ZnHg2S3 (space group #1) by rVV10 -> Voigt–Reuss–Hill shear modulus 15.44 GPa, isotropic Young's modulus in the Voigt–Reuss–Hill (VRH) scheme 39.83 GPa, frequency of the highest optical mode at Γ in the computed cell 344.9 cm-1, Voigt-Reuss-Hill Poisson ratio ν_VRH 0.290, m_h* (harmonic average over directions) 1.243 m_e
CaTlInPbBr6 (space group #146) by PBEsol -> Voigt–Reuss–Hill shear modulus 5.15 GPa, isotropic Young's modulus in the Voigt–Reuss–Hill (VRH) scheme 14.29 GPa, C11 32.19 GPa, C12 23.35 GPa, C13 17.96 GPa, C33 20.53 GPa
ordered ScZr0.25Ti0.75Co2 (space group #221) by PBEsol -> Voigt–Reuss–Hill shear modulus 61.92 GPa, isotropic Young's modulus in the Voigt–Reuss–Hill (VRH) scheme 163.1 GPa, frequency of the highest optical mode at Γ in the computed cell 326.0 cm-1, alloy formation enthalpy from the Fm-3m parent compounds ScTiCo2 and ScZrCo2 7.703 meV/atom, Voigt-Reuss-Hill Poisson ratio ν_VRH 0.317, longitudinal acoustic velocity (polycrystalline average) 5.913 km s⁻¹
ZrNiSi2 (space group #63) by SevenNet-l3i5 (machine-learned potential) -> Voigt–Reuss–Hill shear modulus 47.54 GPa, isotropic Young's modulus in the Voigt–Reuss–Hill (VRH) scheme 129.6 GPa, Voigt-Reuss-Hill Poisson ratio ν_VRH 0.363, longitudinal acoustic velocity (polycrystalline average) 6.163 km s⁻¹, aggregate shear-wave velocity V_S 2.857 km s⁻¹, elastic Debye temperature θ_D 391.2 K
CaLa2ZrO6 (space group #14) by PBEsol -> Voigt–Reuss–Hill shear modulus 63.15 GPa, isotropic Young's modulus in the Voigt–Reuss–Hill (VRH) scheme 164.5 GPa, Voigt-Reuss-Hill Poisson ratio ν_VRH 0.302, longitudinal acoustic velocity (polycrystalline average) 6.164 km s⁻¹, aggregate shear-wave velocity V_S 3.282 km s⁻¹
CaCdI4 (space group #12) by PET-OMAD-S+D3(BJ) (machine-learned potential) -> Voigt–Reuss–Hill shear modulus 9.84 GPa, isotropic Young's modulus in the Voigt–Reuss–Hill (VRH) scheme 25.39 GPa, Voigt-Reuss-Hill Poisson ratio ν_VRH 0.290
Cs2Na3Br5 (space group C2/m) by PET-OMat-S+D3(BJ) (machine-learned potential) -> Voigt–Reuss–Hill shear modulus 7.64 GPa, isotropic Young's modulus in the Voigt–Reuss–Hill (VRH) scheme 19.81 GPa, frequency of the highest optical mode at Γ in the computed cell 180.2 cm-1, Voigt-Reuss-Hill Poisson ratio ν_VRH 0.297, longitudinal acoustic velocity (polycrystalline average) 2.733 km s⁻¹, aggregate shear-wave velocity V_S 1.468 km s⁻¹
Fe3Pt6MnNi2 (space group #12) by MACE-MPA-0 (machine-learned potential) (remark: not the ground state) -> Voigt–Reuss–Hill shear modulus 81.84 GPa, isotropic Young's modulus in the Voigt–Reuss–Hill (VRH) scheme 216.1 GPa, frequency of the highest optical mode at Γ in the computed cell 237.0 cm-1, alloy formation enthalpy from the P4/mmm parent compounds FePt2Ni and FePt2Mn 11.39 meV/atom, Voigt-Reuss-Hill Poisson ratio ν_VRH 0.320, longitudinal acoustic velocity (polycrystalline average) 4.552 km s⁻¹
GaPTe2Se2 (space group #1) by MACE-MPA-0 (machine-learned potential) -> Voigt–Reuss–Hill shear modulus 8.70 GPa, isotropic Young's modulus in the Voigt–Reuss–Hill (VRH) scheme 22.43 GPa, Voigt-Reuss-Hill Poisson ratio ν_VRH 0.289, longitudinal acoustic velocity (polycrystalline average) 2.547 km s⁻¹, aggregate shear-wave velocity V_S 1.388 km s⁻¹, elastic Debye temperature θ_D 146.0 K
AgInZrTe3 (space group P21/m) by PBEsol -> Voigt–Reuss–Hill shear modulus 19.04 GPa, isotropic Young's modulus in the Voigt–Reuss–Hill (VRH) scheme 47.84 GPa, Voigt-Reuss-Hill Poisson ratio ν_VRH 0.256, longitudinal acoustic velocity (polycrystalline average) 2.904 km s⁻¹, aggregate shear-wave velocity V_S 1.662 km s⁻¹, elastic Debye temperature θ_D 181.1 K
Ni5Au (space group #65) by r²SCAN (remark: doubtful) -> Voigt–Reuss–Hill shear modulus 80.12 GPa, isotropic Young's modulus in the Voigt–Reuss–Hill (VRH) scheme 211.3 GPa, Voigt-Reuss-Hill Poisson ratio ν_VRH 0.319, longitudinal acoustic velocity (polycrystalline average) 5.105 km s⁻¹, aggregate shear-wave velocity V_S 2.634 km s⁻¹, elastic Debye temperature θ_D 386.2 K
Zn2Si2P3Sb (space group C2) by HISS -> Voigt–Reuss–Hill shear modulus 55.55 GPa, isotropic Young's modulus in the Voigt–Reuss–Hill (VRH) scheme 137.4 GPa, Voigt-Reuss-Hill Poisson ratio ν_VRH 0.237, longitudinal acoustic velocity (polycrystalline average) 6.314 km s⁻¹, aggregate shear-wave velocity V_S 3.709 km s⁻¹, elastic Debye temperature θ_D 446.2 K